DFT results

freestanding (111)-oriented ZrO2 thin film 6 cation layers thick, cut from the ferroelectric orthorhombic Pca2_1 phase, P ∥ c, 1 × (OH⁻ at +P, H⁺ at −P), 2 Al_Zr + 1 V_O per 46 Å² cell, dopants mid-film / PBEsol on r²SCAN+rVV10 geometries (remark: not checked against measurements) / E_sol (α-Al2O3 and m-ZrO2 references): 1.186 eV per Al